With r2SCAN meta-GGA, we obtain for TaNb5Ru4 (space group C2/m) an unscreened Drude plasma frequency ħω_p of 4.06 eV, a smallest principal value of unscreened ħω_p of 3.63 eV, a lowest plasmon energy ħω_pl of 10.71 eV, a total solar absorptance of an opaque surface of 36 %, a luminous transmittance T_lum for a 10 nm thin film of 10 % and an energy width ΔE of the hyperbolic window of 0.00 eV. With r2SCAN meta-GGA, we obtain for Ag4Mg5Ge (space group P4/mmm) an unscreened Drude plasma frequency ħω_p of 7.26 eV, a smallest principal value of unscreened ħω_p of 6.04 eV, a lowest plasmon energy ħω_pl of 9.45 eV, a plasmonic quality factor −ε1/ε2 at 633 nm of 1.1, a total solar absorptance of an opaque surface of 17 % and a luminous transmittance T_lum for a 10 nm thin film of 23 %. Calculations on Ir2NiScB (space group P4/mmm) with r2SCAN meta-GGA yield an unscreened Drude plasma frequency ħω_p of 1.73 eV, a smallest principal value of unscreened ħω_p of 1.54 eV, a lowest plasmon energy ħω_pl of 14.81 eV, a total solar absorptance of an opaque surface of 47 %, a luminous transmittance T_lum for a 10 nm thin film of 21 % and an energy width ΔE of the hyperbolic window of 0.00 eV. Calculations on Rh3AuGa2 (space group P4/mmm) with r2SCAN meta-GGA yield an unscreened Drude plasma frequency ħω_p of 5.04 eV, a smallest principal value of unscreened ħω_p of 3.97 eV, a lowest plasmon energy ħω_pl of 17.81 eV, a total solar absorptance of an opaque surface of 40 %, a luminous transmittance T_lum for a 10 nm thin film of 21 % and an energy width ΔE of the hyperbolic window of 0.00 eV. With r2SCAN meta-GGA, we obtain for La2Ag3Sn2 (space group C2/m) an unscreened Drude plasma frequency ħω_p of 3.31 eV, a smallest principal value of unscreened ħω_p of 2.56 eV, a lowest plasmon energy ħω_pl of 11.85 eV, a total solar absorptance of an opaque surface of 47 %, a luminous transmittance T_lum for a 10 nm thin film of 27 % and an energy width ΔE of the hyperbolic window of 0.00 eV. With r2SCAN meta-GGA, we obtain for Zn4Fe3 (space group I4/mmm) an unscreened Drude plasma frequency ħω_p of 6.49 eV, a smallest principal value of unscreened ħω_p of 5.91 eV, a lowest plasmon energy ħω_pl of 14.12 eV, a plasmonic quality factor −ε1/ε2 at 633 nm of 0.47, a total solar absorptance of an opaque surface of 33 % and a luminous transmittance T_lum for a 10 nm thin film of 29 %. With r2SCAN meta-GGA, we obtain for Sn2Ni9Sb (space group P4/mmm) an unscreened Drude plasma frequency ħω_p of 2.55 eV, a smallest principal value of unscreened ħω_p of 2.32 eV, a lowest plasmon energy ħω_pl of 16.63 eV, a plasmonic quality factor −ε1/ε2 at 633 nm of 0.65, a total solar absorptance of an opaque surface of 36 % and a luminous transmittance T_lum for a 10 nm thin film of 28 %. With r²SCAN+rVV10, we obtain for PtTe5 (space group C2/m) an unscreened Drude plasma frequency ħω_p of 4.78 eV, a smallest principal value of unscreened ħω_p of 2.73 eV, a lowest plasmon energy ħω_pl of 17.88 eV, a plasmonic quality factor −ε1/ε2 at 633 nm of 1.2, a total solar absorptance of an opaque surface of 22 % and a luminous transmittance T_lum for a 10 nm thin film of 27 %. With r2SCAN meta-GGA, we obtain for Mn6Ga2N (space group P4/mmm) an unscreened Drude plasma frequency ħω_p of 3.97 eV, a smallest principal value of unscreened ħω_p of 3.47 eV, a lowest plasmon energy ħω_pl of 14.82 eV, a plasmonic quality factor −ε1/ε2 at 633 nm of 0.03, a total solar absorptance of an opaque surface of 45 % and a luminous transmittance T_lum for a 10 nm thin film of 34 %. Calculations on Tb4RhIn (space group F-43m) with r2SCAN meta-GGA yield an unscreened Drude plasma frequency ħω_p of 1.39 eV, a lowest plasmon energy ħω_pl of 12.56 eV, a total solar absorptance of an opaque surface of 43 %, a luminous transmittance T_lum for a 10 nm thin film of 23 % and an average interband ε₂ between 800 and 2500 nm of 43. Calculations on PtIrNiTi (space group Pmmm) with r2SCAN meta-GGA yield an unscreened Drude plasma frequency ħω_p of 3.88 eV, a smallest principal value of unscreened ħω_p of 3.26 eV, a total solar absorptance of an opaque surface of 38 %, a luminous transmittance T_lum for a 10 nm thin film of 7 %, an energy width ΔE of the hyperbolic window of 0.00 eV and an average interband ε₂ between 800 and 2500 nm of 30. Calculations on LaMg2Pd2Ga2 (space group R-3m) with r2SCAN meta-GGA yield an unscreened Drude plasma frequency ħω_p of 4.83 eV, a smallest principal value of unscreened ħω_p of 3.53 eV, a lowest plasmon energy ħω_pl of 13.01 eV, a plasmonic quality factor −ε1/ε2 at 633 nm of 0.64, a total solar absorptance of an opaque surface of 35 % and a luminous transmittance T_lum for a 10 nm thin film of 44 %. Calculations on Ni4AgSe8 (space group F-43m) with r2SCAN meta-GGA yield an unscreened Drude plasma frequency ħω_p of 2.50 eV, a lowest plasmon energy ħω_pl of 19.25 eV, a plasmonic quality factor −ε1/ε2 at 633 nm of 0.12, a total solar absorptance of an opaque surface of 48 %, a luminous transmittance T_lum for a 10 nm thin film of 36 % and an average interband ε₂ between 800 and 2500 nm of 28. With r2SCAN meta-GGA, we obtain for CaPt3P (space group I4mm) an unscreened Drude plasma frequency ħω_p of 3.88 eV, a smallest principal value of unscreened ħω_p of 3.44 eV, a lowest plasmon energy ħω_pl of 15.08 eV, a plasmonic quality factor −ε1/ε2 at 633 nm of 0.14, a total solar absorptance of an opaque surface of 44 % and a luminous transmittance T_lum for a 10 nm thin film of 28 %. With r2SCAN meta-GGA, we obtain for Sr2MgZn3 (space group Imm2) an unscreened Drude plasma frequency ħω_p of 4.75 eV, a smallest principal value of unscreened ħω_p of 4.62 eV, a lowest plasmon energy ħω_pl of 10.19 eV, a plasmonic quality factor −ε1/ε2 at 633 nm of 1.3, a total solar absorptance of an opaque surface of 26 % and a luminous transmittance T_lum for a 10 nm thin film of 47 %. With r2SCAN meta-GGA, we obtain for BaPdSi3 (space group I4mm) an unscreened Drude plasma frequency ħω_p of 5.01 eV, a smallest principal value of unscreened ħω_p of 3.62 eV, a lowest plasmon energy ħω_pl of 13.81 eV, a total solar absorptance of an opaque surface of 43 %, a luminous transmittance T_lum for a 10 nm thin film of 32 % and an energy width ΔE of the hyperbolic window of 0.00 eV. Calculations on Ga5Rh (space group Cmcm) with r2SCAN meta-GGA yield an unscreened Drude plasma frequency ħω_p of 5.09 eV, a smallest principal value of unscreened ħω_p of 3.66 eV, a lowest plasmon energy ħω_pl of 14.66 eV, a plasmonic quality factor −ε1/ε2 at 633 nm of 0.05, a total solar absorptance of an opaque surface of 37 % and a luminous transmittance T_lum for a 10 nm thin film of 16 %. With r2SCAN meta-GGA, we obtain for W3Ge (space group Pm-3n) an unscreened Drude plasma frequency ħω_p of 5.95 eV, a lowest plasmon energy ħω_pl of 22.98 eV, a total solar absorptance of an opaque surface of 41 %, a luminous transmittance T_lum for a 10 nm thin film of 14 % and an average interband ε₂ between 800 and 2500 nm of 31. Calculations on Au4Ag5Pt (space group P4/mmm) with r2SCAN meta-GGA yield an unscreened Drude plasma frequency ħω_p of 7.48 eV, a smallest principal value of unscreened ħω_p of 6.31 eV, a plasmonic quality factor −ε1/ε2 at 633 nm of 1.8, a total solar absorptance of an opaque surface of 21 %, a luminous transmittance T_lum for a 10 nm thin film of 44 % and an energy width ΔE of the hyperbolic window of 0.00 eV. Calculations on AgCuPtPd (space group R3m) with r2SCAN meta-GGA yield an unscreened Drude plasma frequency ħω_p of 6.50 eV, a smallest principal value of unscreened ħω_p of 5.20 eV, a plasmonic quality factor −ε1/ε2 at 633 nm of 0.42, a total solar absorptance of an opaque surface of 32 %, a luminous transmittance T_lum for a 10 nm thin film of 25 % and an energy width ΔE of the hyperbolic window of 0.00 eV. With r2SCAN meta-GGA, we obtain for Mg2AgAu5 (space group Pbam) an unscreened Drude plasma frequency ħω_p of 7.36 eV, a smallest principal value of unscreened ħω_p of 7.26 eV, a plasmonic quality factor −ε1/ε2 at 633 nm of 1.8, a total solar absorptance of an opaque surface of 19 %, a luminous transmittance T_lum for a 10 nm thin film of 40 % and an energy width ΔE of the hyperbolic window of 0.00 eV. With r2SCAN meta-GGA, we obtain for In4Ag2PdLa (space group R-3m) an unscreened Drude plasma frequency ħω_p of 4.79 eV, a smallest principal value of unscreened ħω_p of 3.71 eV, a lowest plasmon energy ħω_pl of 11.32 eV, a plasmonic quality factor −ε1/ε2 at 633 nm of 0.17, a total solar absorptance of an opaque surface of 38 % and a luminous transmittance T_lum for a 10 nm thin film of 22 %. With r2SCAN meta-GGA, we obtain for ScCoNiAl (space group F-43m) an unscreened Drude plasma frequency ħω_p of 4.09 eV, a lowest plasmon energy ħω_pl of 15.50 eV, a total solar absorptance of an opaque surface of 47 %, a luminous transmittance T_lum for a 10 nm thin film of 28 % and an average interband ε₂ between 800 and 2500 nm of 27. With r2SCAN meta-GGA, we obtain for Al2InPd5Ca2 (space group P4/mbm) an unscreened Drude plasma frequency ħω_p of 4.15 eV, a smallest principal value of unscreened ħω_p of 3.88 eV, a lowest plasmon energy ħω_pl of 10.51 eV, a plasmonic quality factor −ε1/ε2 at 633 nm of 0.87, a total solar absorptance of an opaque surface of 32 % and a luminous transmittance T_lum for a 10 nm thin film of 38 %. Calculations on Ir3Ni2Y (space group P6/mmm) with r2SCAN meta-GGA yield an unscreened Drude plasma frequency ħω_p of 4.94 eV, a smallest principal value of unscreened ħω_p of 4.37 eV, a lowest plasmon energy ħω_pl of 15.07 eV, a plasmonic quality factor −ε1/ε2 at 633 nm of 0.42, a total solar absorptance of an opaque surface of 31 % and a luminous transmittance T_lum for a 10 nm thin film of 16 %. With r2SCAN meta-GGA, we obtain for NiAlAs (space group F-43m) an unscreened Drude plasma frequency ħω_p of 3.66 eV, a lowest plasmon energy ħω_pl of 18.99 eV, a total solar absorptance of an opaque surface of 54 %, a luminous transmittance T_lum for a 10 nm thin film of 25 % and an average interband ε₂ between 800 and 2500 nm of 9.6. With r2SCAN meta-GGA, we obtain for Pt5Cu2Al (space group Pbam) an unscreened Drude plasma frequency ħω_p of 4.09 eV, a smallest principal value of unscreened ħω_p of 3.37 eV, a plasmonic quality factor −ε1/ε2 at 633 nm of 0.61, a total solar absorptance of an opaque surface of 30 %, a luminous transmittance T_lum for a 10 nm thin film of 22 % and an energy width ΔE of the hyperbolic window of 0.00 eV. Calculations on Ga4Au3RhSr2 (space group P-4m2) with r2SCAN meta-GGA yield an unscreened Drude plasma frequency ħω_p of 4.42 eV, a smallest principal value of unscreened ħω_p of 2.50 eV, a lowest plasmon energy ħω_pl of 12.02 eV, a plasmonic quality factor −ε1/ε2 at 633 nm of 0.76, a total solar absorptance of an opaque surface of 33 % and a luminous transmittance T_lum for a 10 nm thin film of 31 %. With r2SCAN meta-GGA, we obtain for PdNi3O (space group Pm-3m) an unscreened Drude plasma frequency ħω_p of 2.61 eV, a total solar absorptance of an opaque surface of 46 %, a luminous transmittance T_lum for a 10 nm thin film of 25 % and an average interband ε₂ between 800 and 2500 nm of 31. Calculations on AgBiSn2Te4 (space group P2/m) with r²SCAN+rVV10 yield an unscreened Drude plasma frequency ħω_p of 1.89 eV, a smallest principal value of unscreened ħω_p of 1.35 eV, a lowest plasmon energy ħω_pl of 15.13 eV, a plasmonic quality factor −ε1/ε2 at 633 nm of 0.30, a total solar absorptance of an opaque surface of 34 % and a luminous transmittance T_lum for a 10 nm thin film of 16 %. With r2SCAN meta-GGA, we obtain for Zn7Ga (space group I4/mmm) an unscreened Drude plasma frequency ħω_p of 11.10 eV, a smallest principal value of unscreened ħω_p of 10.99 eV, a lowest plasmon energy ħω_pl of 12.53 eV, a plasmonic quality factor −ε1/ε2 at 633 nm of 5.5, a total solar absorptance of an opaque surface of 8 % and a luminous transmittance T_lum for a 10 nm thin film of 23 %. With r2SCAN meta-GGA, we obtain for GaCu2CaGe (space group Imm2) an unscreened Drude plasma frequency ħω_p of 5.60 eV, a smallest principal value of unscreened ħω_p of 4.90 eV, a lowest plasmon energy ħω_pl of 13.99 eV, a total solar absorptance of an opaque surface of 42 %, a luminous transmittance T_lum for a 10 nm thin film of 29 % and an energy width ΔE of the hyperbolic window of 0.00 eV.